DFT results

Os replacing Al (OsAl) in α-alumina in R-3c, #167 (charge 0, spin 1/2, about C3 symmetry, nucleus: Al with 6 O at 1.84 to 2.03 Å, 2.69 Å from the atom with the most spin) was studied in r²SCAN on HSE06 geometries (remark: the isotropic part lacks core polarization), where its isotropic ²⁷Al hyperfine coupling a equals -1.56 MHz and its axial ²⁷Al hyperfine coupling b (A∥ = a + 2b) equals 0.70 MHz.

Within hybrid DFT (HSE06), the Li-Zn pair (LiAl–ZnAl) in wurtzite aluminum nitride (charge 0, spin 3/2, about Cs symmetry, nucleus: Al with 4 N at 1.87 to 1.89 Å, 1.89 Å from the atom with the most spin, mean of 2 alike, the higher in isotropic coupling's size of 2 such) (remark: the isotropic part lacks core polarization) is found to have an isotropic ²⁷Al hyperfine coupling a of -9.24 MHz and an axial ²⁷Al hyperfine coupling b (A∥ = a + 2b) of 0.38 MHz.